Computed values

| Crystal | System | Method | Remark | Result |
|---|---|---|---|---|
| single scandium adatom on the scandium/silicon-terminated (010) face of CrB-structured ScSi | without reconstruction, thermodynamically most stable termination | r2SCAN meta-GGA | not checked against measurements; uses lower magnetic states in which it wasn't relaxed | Vineyard frequency prefactor, [001] crossing hop 4.3 THz; magnitude of the imaginary mode frequency at the saddle point for the hop across [001] 2.3 THz |
| Cu2O(100) with 5.6 bridging OH/nm² (model of native copper oxide) | reaction [C4H9O3P]H* + Ru(EtCp)2 → [C4H9O3P]Ru(EtCp)* + EtCpH (Ru(EtCp)2 = bis(ethylcyclopentadienyl)ruthenium) at a full inhibitor layer of butylphosphonic acid (bound by BuPO3H2 + OH* → PC4H10O3* + H2O; 5.6 per nm²), 1.43 nm² supercell, gas pressure 10 Pa | transition-state theory on r2SCAN+rVV10 | not checked against measurements; a surface atom is drawn up, over an unknown barrier; crowded by its periodic images; from a constrained structure, not a true saddle; with estimated vibrations | Arrhenius activation energy of the reaction from the adsorbed state at 250 °C 8.32 eV; log10 of the pre-exponential factor for the reaction from the adsorbed state in s⁻¹ at 250 °C 14.0; log10[k(250 °C)/s⁻¹] for the adsorbed precursor state reacting -66.1 |
| clean W(110) surface | Cl atom (in Cl2HSi; bonded to Si) of reacted SiHCl3 (split into Cl2HSi (on W) and Cl (on W)), θ = 0.88 nm⁻² | RPBE ΔSCF on r2SCAN+rVV10 geometries | its lab check passed, but had no case like this; other products may be lower | EB(Cl 2p3/2) (EF = 0, calibrated to one experimental line) 199.03 eV |
| Mg/O co-substituted wurtzite Al0.75Sc0.25N (2.08% of cation sites Mg, 2.08% of anion sites O) | stress-free, single Al35Sc12MgN47O special quasirandom structure, lowest-barrier path found without constraints for polarization reversal in 48 formula units | HSE06 on r2SCAN+rVV10 geometries | not checked against measurements | barrier height for polarization switching 73.1 meV per formula unit |
| InGaZnO4 (R3m) with Sn on 11.1% of the Zn sites (1.4×10²¹ cm⁻³) | crystal with Ga and Zn in separate layers, periodic array of neutral dopants, at the undoped r2SCAN lattice, no spin-orbit coupling | TASK on r2SCAN geometries | not checked against measurements; one dopant per cell can't show mixed charge states | free-carrier-to-dopant ratio n_free/N_dop (carriers in host bands) 0.00 |
| gas-phase ion-pair formation e⁻ + RuCpEt(CO) → RuEt(CO)⁺ (rearranged) + Cp⁻ + e⁻ | - | B2GP-PLYP-D3(BJ)//ωB97X-D3(BJ) | not checked against measurements; a ground state's spin is unsure | thermochemical threshold at 0 K 9.56 eV |
| Si(110), with one H on each top Si atom | etch step (*Si)(*SiH)2SiH + H2(g) → (*Si)(*SiH)SiH2 + *SiH2 (H2 breaking the Si-Si chain bond), 1.25 nm² cell | transition-state theory on RPBE//r2SCAN+rVV10 | r2SCAN+rVV10 missed its lab check on barriers | log10 of the reaction rate per free site in s⁻¹ from the gas phase at 1 Torr and 25 °C -46.9; log10 of the reaction rate per free site in s⁻¹ from the gas phase at 1 Torr and 250 °C -24.9; log10 of the reaction rate per free site in s⁻¹ from the gas phase at 1 Torr and 600 °C -13.2 |
| Cl atom loss from gaseous SnCl(OH)3 to form Sn(OH)3 | - | ωB97M-V//ωB97X-D3(BJ) | not checked against measurements | bond dissociation energy at 0 K 3.73 eV |